Simulation summary

Crystal; Space group; System; Theory; Remark; Highest Γ-point phonon frequency [cm-1]
ordered Sc0.75Al0.25N; P-43m; -1.5% uniaxial deformation along [110]; SevenNet-0+D3(BJ) (machine-learned potential); without LO-TO splitting; 693